Computed values

Task: estimate the LDA result for a Nb3In(110) slab (space group #123) (7.2 Å film).
Answer: vacuum work function 4.50 eV

Task: estimate the HISS result for the (100) surface of V3W2Mo3 (space group Immm) (4.6 Å film).
Answer: vacuum work function 3.97 eV

Task: estimate the HSE06 result for a V7Co(100) slab (space group #139) (8.2 Å film).
Answer: vacuum work function 4.81 eV

Q: What does r2SCAN give for a Ru2Co2CuAl5(110) slab (space group #123) (8.4 Å film)?
A: The vacuum work function is 4.85 eV.

Q: What does WC give for a CoNi2(0001) slab (space group #164) (18.0 Å film)?
A: The vacuum work function is 4.88 eV.

Task: estimate the r2SCAN result for the (100) surface of Mo5Ag (space group C2/m) (7.7 Å film).
Answer: vacuum work function 3.91 eV

Q: What does SOGGA give for a (110) thin film of YAlSi (about 7 Å thick (on the ordered crystal's own axes), with Ga for the outermost Al)?
A: The vacuum work function is 3.91 eV.

Q: What does HSEsol give for a Zr3Mn3Ge2Si(10-10) slab (space group #189) (22.7 Å film) (remark: doubtful)?
A: The vacuum work function is 3.57 eV.

Task: estimate the LDA result for a CaYO4(010) slab (space group #8) (3.7 Å film).
Answer: vacuum work function 4.88 eV

Q: What does HSE06 give for a La8PtAu2(110) slab (space group #12) (10.0 Å film)?
A: The vacuum work function is 2.74 eV.

Task: estimate the PBEsol result for a SrIr2In2(100) slab (space group #129) (6.7 Å film).
Answer: vacuum work function 3.69 eV

Task: estimate the r2SCAN+SOC result for a ZrTiN(001) slab (space group #12) (9.9 Å film).
Answer: vacuum work function 3.82 eV